When Au at an interstitial site in 4H-carborundum (P6_3mc, no. 186) (4H polytype, charge +2, spin 1/2, about Cs symmetry, nucleus: Si with 4 C at 1.84 to 1.90 Å, 1 Au at 2.31 Å and 5 Si at 2.40 to 2.49 Å, part of the defect, 3.72 Å from the atom with the most spin) is calculated with PBEsol on HSE06 geometries, the net spin within the atom's Voronoi cell is 0.021 electrons.